Calculations on Zr replacing Sc in KNa2ScBr6 (space group #146) (on 1 of 4 sublattice sites) with MS0 yield a cell spin magnetic moment of 0.999 μB and a maximum site-projected spin moment of 0.738 μB.